{"formula": "double perovskite LiLa₂TaO₆", "case": "holes", "xc": "r2SCAN + spin-orbit coupling", "Seebeck coefficient at 600 K (doping 1e+18 per cm³) [μV/K]": 833, "Seebeck coefficient at 600 K (doping 1e+19 per cm³) [μV/K]": 635, "Seebeck coefficient at 600 K (doping 1e+20 per cm³) [μV/K]": 437, "Seebeck coefficient at 600 K (doping 1e+21 per cm³) [μV/K]": 238}
{"formula": "Li₃NbO₄ (trilithium niobate)", "sg": "P2/c", "case": "n-type carriers", "xc": "r2SCAN + spin-orbit coupling", "Seebeck coefficient at 600 K (doping 1e+18 per cm³) [μV/K]": -752, "Seebeck coefficient at 600 K (doping 1e+19 per cm³) [μV/K]": -554, "Seebeck coefficient at 600 K (doping 1e+20 per cm³) [μV/K]": -359, "Seebeck coefficient at 600 K (doping 1e+21 per cm³) [μV/K]": -180}
{"formula": "BaIn₂", "sg": "Imma", "case": "holes", "xc": "r2SCAN + spin-orbit coupling", "remark": "The undoped crystal's own electrons and holes change the coefficient by 10 μV/K or more up to 10²¹ per cm³ at 300 K, up to 10²¹ at 600 K and up to 10²¹ at 900 K, and the second set's often at heavier doping and lower temperature too. Those values hang on the overlap, and on giving electrons and holes the same relaxation time. r2SCAN can close a real gap. HSE06 gives these bands no gap", "Seebeck coefficient at 600 K (doping 1e+18 per cm³) [μV/K]": 3, "Seebeck coefficient at 600 K (doping 1e+19 per cm³) [μV/K]": 3, "Seebeck coefficient at 600 K (doping 1e+20 per cm³) [μV/K]": 4, "Seebeck coefficient at 600 K (doping 1e+21 per cm³) [μV/K]": 16}
{"formula": "AgBS₂", "sg": "I4̄2d", "case": "n-type carriers", "xc": "r2SCAN + spin-orbit coupling", "Seebeck coefficient at 600 K (doping 1e+18 per cm³) [μV/K]": -461, "Seebeck coefficient at 600 K (doping 1e+19 per cm³) [μV/K]": -267, "Seebeck coefficient at 600 K (doping 1e+20 per cm³) [μV/K]": -105}
{"formula": "pyrochlore bismuth pyrotitanate", "case": "n-type carriers", "xc": "r2SCAN + spin-orbit coupling", "Seebeck coefficient at 600 K (doping 1e+18 per cm³) [μV/K]": -758, "Seebeck coefficient at 600 K (doping 1e+19 per cm³) [μV/K]": -560, "Seebeck coefficient at 600 K (doping 1e+20 per cm³) [μV/K]": -363, "Seebeck coefficient at 600 K (doping 1e+21 per cm³) [μV/K]": -174}
{"formula": "Ba3In2O5Cl2", "sg": "I4/mmm", "case": "holes", "xc": "r2SCAN + spin-orbit coupling", "Seebeck coefficient at 600 K (doping 1e+18 per cm³) [μV/K]": 622, "Seebeck coefficient at 600 K (doping 1e+19 per cm³) [μV/K]": 424, "Seebeck coefficient at 600 K (doping 1e+20 per cm³) [μV/K]": 226, "Seebeck coefficient at 600 K (doping 1e+21 per cm³) [μV/K]": 62}
{"formula": "BaAgSb", "sg": "P6₃/mmc", "case": "n-type carriers", "xc": "r2SCAN + spin-orbit coupling", "remark": "The undoped crystal's own electrons and holes change the coefficient by 10 μV/K or more up to 10¹⁸ per cm³ at 300 K, up to 10¹⁹ at 600 K and up to 10²⁰ at 900 K, and the second set's often at heavier doping and lower temperature too. Those values, of which some even have their sign reversed, hang on the gap, and on giving electrons and holes the same relaxation time. r2SCAN usually makes a gap too narrow. HSE06 gives these bands a gap of 0.33 eV", "Seebeck coefficient at 600 K (doping 1e+18 per cm³) [μV/K]": -7, "Seebeck coefficient at 600 K (doping 1e+19 per cm³) [μV/K]": -187, "Seebeck coefficient at 600 K (doping 1e+20 per cm³) [μV/K]": -202, "Seebeck coefficient at 600 K (doping 1e+21 per cm³) [μV/K]": -88}
{"formula": "ordered Sn₀.₅Si₀.₅Se₂", "sg": "P4̄2c", "case": "holes", "xc": "HSE06 + spin-orbit coupling", "Seebeck coefficient at 600 K (doping 1e+18 per cm³) [μV/K]": 745, "Seebeck coefficient at 600 K (doping 1e+19 per cm³) [μV/K]": 547, "Seebeck coefficient at 600 K (doping 1e+20 per cm³) [μV/K]": 349, "Seebeck coefficient at 600 K (doping 1e+21 per cm³) [μV/K]": 156}
{"formula": "beta-zirconium nitride iodide", "case": "n-type carriers", "xc": "r2SCAN + spin-orbit coupling", "remark": "The undoped crystal's own electrons and holes change the coefficient by 10 μV/K or more up to 10¹⁸ per cm³ at 600 K and up to 10¹⁹ at 900 K, and the second set's often at heavier doping and lower temperature too. Those values hang on the gap, and on giving electrons and holes the same relaxation time. r2SCAN usually makes a gap too narrow. HSE06 gives these bands a gap of 1.07 eV", "Seebeck coefficient at 600 K (doping 1e+18 per cm³) [μV/K]": -530, "Seebeck coefficient at 600 K (doping 1e+19 per cm³) [μV/K]": -441, "Seebeck coefficient at 600 K (doping 1e+20 per cm³) [μV/K]": -244, "Seebeck coefficient at 600 K (doping 1e+21 per cm³) [μV/K]": -63}
{"formula": "KYO₂", "sg": "R3̄m", "case": "holes", "xc": "r2SCAN + spin-orbit coupling", "Seebeck coefficient at 600 K (doping 1e+18 per cm³) [μV/K]": 853, "Seebeck coefficient at 600 K (doping 1e+19 per cm³) [μV/K]": 655, "Seebeck coefficient at 600 K (doping 1e+20 per cm³) [μV/K]": 457, "Seebeck coefficient at 600 K (doping 1e+21 per cm³) [μV/K]": 266}
{"formula": "AlPS₄ (aluminium thiophosphate)", "sg": "I222", "case": "holes", "xc": "r2SCAN + spin-orbit coupling", "Seebeck coefficient at 600 K (doping 1e+18 per cm³) [μV/K]": 728, "Seebeck coefficient at 600 K (doping 1e+19 per cm³) [μV/K]": 529, "Seebeck coefficient at 600 K (doping 1e+20 per cm³) [μV/K]": 332, "Seebeck coefficient at 600 K (doping 1e+21 per cm³) [μV/K]": 146}
{"formula": "perovskite sodium trifluorozincate", "case": "holes", "xc": "r2SCAN + spin-orbit coupling", "Seebeck coefficient at 600 K (doping 1e+18 per cm³) [μV/K]": 808, "Seebeck coefficient at 600 K (doping 1e+19 per cm³) [μV/K]": 609, "Seebeck coefficient at 600 K (doping 1e+20 per cm³) [μV/K]": 411, "Seebeck coefficient at 600 K (doping 1e+21 per cm³) [μV/K]": 213}